Calculations on CoCp(CO)2 adsorbed on bare NiSi(010), in the setting Pnma, whose b is the shortest axis (coverage 0.89 per nm², intact) with r2SCAN+rVV10 (remark: partly dissociated, with a bond stretched by over 18%; the thin slab distorts; the surface is metastable, as it has a lower form; a bond of the surface opens) yield a shortest bond from adsorbate Co to surface Ni of 2.44 Å, a shortest bond from adsorbate Co to surface Si of 2.25 Å, a shortest bond from adsorbate C to surface Ni of 1.90 Å, a shortest bond from adsorbate C to surface Si of 1.98 Å, a largest change in Co-C bond length on adsorption of 1.581 Å and a largest change in C-C bond length on adsorption of 0.109 Å.